DFT results

| compound | symmetry | case | theory | remark | energy relative to the P4/mmm structure [meV/atom] |
|---|---|---|---|---|---|
| tetragonal Ba2ZrTiO6 | No. 123 | initial symmetry Pmm2 | DFT (PBE) | - | 0.00 |
| tetragonal Pb2ZrTiO6 | No. 99 | - | DFT (PBE) | - | -49.32 |
| hexagonal RuIr | No. 187 | - | MACE-MPA-0 (machine-learned potential) | - | -13.98 |
| PbBi | R-3m | - | DFT (PBE) | doubtful | 7.14 |